Computed values

The band of the symmetric N-H stretch of NH2 bonded to Si (2 modes per cell) at the reacting site after the step N-H* + HfCl4 → N-HfCl3* + HCl on α-cristobalite SiO2(101) with 4.9 NH2 per nm² (1.6 nm² cell) was studied in PBEsol (remark: not checked against measurements; one of several forms of this termination; the product may have lower forms), where its integrated IR absorption intensity per cell, polarised along the surface normal equals 10 km/mol.

Within PBEsol, the band of the bend of SiH bonded to three Si (6 modes per cell) at the reacting site before the step Si-H* + CoCp2 → Si-C5H5* + CoH(C5H5) on 2×1-reconstructed (100) face of silicon with one hydrogen atom chemisorbed on every dimer atom (supercell cross-section 1.2 nm²) (remark: not checked against measurements; rough, from few k-points) is found to have a per-cell infrared absorption intensity summed over x and y in the surface plane of 1700 km/mol.